Calculated properties

Be2Ge2As3P (space group C2) by HSE06 hybrid DFT → calculated bandgap 1.33 eV
Y23HfTaMo3O48 (space group P1) by HSE06 hybrid DFT → calculated bandgap 3.57 eV
ordered CdTe0.5S0.5 (space group P-4m2) by HSE06 hybrid DFT → calculated bandgap 1.35 eV
Mg9HgAl4Se16 (space group P-3m1) by r2SCAN meta-GGA → calculated bandgap 0.64 eV
KLi2SbTe4 (space group I-42m) by HSE06 hybrid DFT → calculated bandgap 0.82 eV
SrCu16Be7Ge7SiSe32 (space group P-42m) by HSE06 hybrid DFT → calculated bandgap 0.98 eV
Cs2Ga2Te3S (space group C2/c) by HSE06 hybrid DFT → calculated bandgap 1.81 eV
Na2Zn7Sn2As8 (space group Pmmn) by HSE06 hybrid DFT → calculated bandgap 0.45 eV